Simulation summary

| Formula | Symmetry | Functional | Energy of formation [eV/atom] |
|---|---|---|---|
| hexagonal PbHCl | P63/mmc | PET-OMAD-S (machine-learned potential) | -0.4 |